* Na2ScIn3Te6 [R-3m], spin-orbit: if heavy: the Boltzmann equation for a metal (on r2SCAN's electron-phonon coupling, with PBEsol's spin-orbit correction) phonon contribution to the electrical resistivity at 300 K at the r2SCAN level, with any spin-orbit coupling (SOC) correction included 62.97 micro-ohm cm, minimum eigenvalue of the electron-phonon resistivity tensor ρ_e-ph at 300 K 42.36 micro-ohm cm, ρ_max/ρ_min over crystal directions 54.87, r2SCAN electron mean free path at 300 K, including any spin-orbit correction 10.8 nm, Drude relaxation time at 300 K (r2SCAN, with any spin-orbit correction) 10.9 fs, line resistivity at 8 nm linewidth and 300 K (square cross-section, r2SCAN with any spin-orbit coupling correction) 66.0 micro-ohm cm
* tetragonal Pr₂Fe₂O₃S₂ [#139]: DFT (r2SCAN) volume per atom 16.0 Å³ per atom
* hexagonal Ti₂TaVC₄ (titanium tantalum vanadium carbide) [#194]: DFT (r2SCAN) volume per atom 10.1 Å³ per atom
* hexagonal KGaAl₂SnP₄ [#186], temperature: 300: Boltzmann equation in r2SCAN+rVV10 isotropic average of the lattice thermal conductivity tensor at 300 K (Boltzmann transport, r2SCAN meta-GGA) 9.63 W/(m K), lattice thermal conductivity anisotropy κ_max/κ_min at 300 K (dispersion-corrected r2SCAN) 5.8, fraction of the phonon thermal conductivity carried by interband tunneling at 300 K (r2SCAN BTE) 1.16 %